Calculations on As₅B₄In₂Sb [Cm, monoclinic] with vdW-DF-C09 yield a density of states N(E) averaged over approximately E_F ± 0.4 eV of 0.279 states/eV per atom.
Calculations on the (112̄0) face of Cl₆CsHgIn [P312, trigonal] (6.8 Å slab) with DFT-HSE06 yield a VBM depth below vacuum of 8.40 eV.
With DFT-HSE06, we obtain for a neutral As-on-Al antisite defect (As_{Al}) (site 3 of 3) in Al₃As₇Ga₃In [R3m, rhombohedral] (42-atom supercell, elemental reference states) (remark: doubtful: it includes the strain energy of another functional's geometry) a ΔE_f of 2.73 eV.
Calculations on the (101̄1) face of GaIn₂Sr₄ [R3̄m, rhombohedral] (4.8 Å slab) with DFT-PBEsol yield a density of states N(E) averaged over approximately E_F ± 0.2 eV of 1.603 states/eV per atom.